* orthorhombic HfIrCu (space group #63), -2.25% (010) biaxial strain: r2SCAN longest distance from Hf to its first shell of neighbours 3.286 Å, strain normal to the (010) plane 2.757 %